DFT results

Formula	Space group	Case	Theory	Computed widest gap near the Fermi level [eV]	Computed gap between filled and empty levels [eV]
monoclinic Ge7Si5	Pm	neutral silicon on the germanium site (site 7 of 7), 24-atom cell	GW (G0W0 from r²SCAN)	1.028	1.028